First-principles data

| formula | system | theory | remark | metal off-centring along the M–O chain axis [Å] |
|---|---|---|---|---|
| single layer of NbOI₂-type TiOF₂ | relaxed from a polar start | r2SCAN | the same calculation in r2SCAN+rVV10 missed its lab check; the polar form is unstable; another form is lower than the polar one | 0.191 |